Calculated properties

Within RPBE, Co diffusion along the Σ5(310)[001] STGB in fcc Rh (remark: the same calculation in r2SCAN missed its lab check) is found to have a segregation energy relative to the most stable site in bulk Rh (negative = favourable) of -0.13 eV.